Simulation summary

Q: What does r²SCAN give for Au2Mg3Pd [P4/mmm]?
A: The 11 component of the elastic stiffness tensor in Voigt notation is 121 GPa, the 12 component of the elastic stiffness tensor in Voigt notation is 83.6 GPa, the 13 component of the elastic stiffness tensor in Voigt notation is 85.2 GPa, the 33 component of the elastic stiffness tensor in Voigt notation is 117 GPa, the 44 component of the elastic stiffness tensor in Voigt notation is 59.3 GPa and the 66 component of the elastic stiffness tensor in Voigt notation is 57.1 GPa.

Task: estimate the r²SCAN result for FeNi5Pd2 [I4/mmm].
Answer: ε_2 at 0.5 eV excluding the intraband (Drude) term 80, ε_2 at 0.75 eV excluding the intraband (Drude) term 65, ε_2 at 1 eV excluding the intraband (Drude) term 51, ε_2 at 1.25 eV excluding the intraband (Drude) term 43, ε_2 at 1.5 eV excluding the intraband (Drude) term 36 and ε_2 at 2 eV excluding the intraband (Drude) term 22

Task: estimate the r²SCAN result for Sc2SeTe [P-6m2].
Answer: selenium 4p occupation number per atom 4.8 and normalized first moment of the occupied Se 4p projected density of states about E_F -5.05 eV

Task: estimate the r²SCAN result for As4Ba3 [Fdd2].
Answer: r²SCAN energy gap without spin-orbit interaction 0.63 eV